{"formula": "MoSSe", "case": "sheet, +0.5% in-plane biaxial strain", "xc": "Stillinger-Weber (force field)", "strain energy [meV atom⁻¹]": 0.590, "average in-plane stress (tensile positive) [N/m]": 0.623}
{"formula": "ZnTiSb2", "sg": "R3m", "xc": "DFT (PBEsol)", "cell volume per atom [Å³/atom]": 29.3}
{"formula": "high-temperature hexagonal CsCuCl₃", "sg": "P6₃/mmc, #194", "xc": "PW91", "calculated electronic band gap [eV]": 0.00, "observed": "CsCuCl3 (hexagonal, P6122): optical gap = 2.2 eV (film, 298 K, direct, UV-Vis Tauc plot)"}
{"formula": "ZrSnS₄", "case": "sheet", "xc": "DFT (r2SCAN)", "electron affinity χ [eV]": 6.25}